| Crystal | Case | Theory | Remark | Result |
|---|---|---|---|---|
| gaseous BMe(NH2)2 | - | PBE0-D3(BJ) | - | central-atom-to-ligand B-C distance 1.581 Å; central-atom-to-ligand B-N distance 1.416 Å; intrinsic atomic orbital charge on the central B 0.40 e; Bader charge of the central B atom 2.17 e |
| c-Si | C<sub>i</sub>–C<sub>Si</sub> pair, global-minimum configuration found for each charge state | r²SCAN | the spin is unsure; one charge would lose its carrier to a band | (-1/0) acceptor level above the valence band 0.80 eV; pressure coefficient of the (0/-1) transition level relative to the valence band maximum -14 meV/GPa; pressure coefficient of E<sub>C</sub> − ε(0/-1) -4 meV/GPa |